Computed values

Sb4SeSTe4 [Pm]
functional: r2SCAN+D3(BJ)
computed energy band gap: 0.30 eV

AgCd2AlS4 [I-42m]
functional: PBEsol
computed energy band gap: 1.29 eV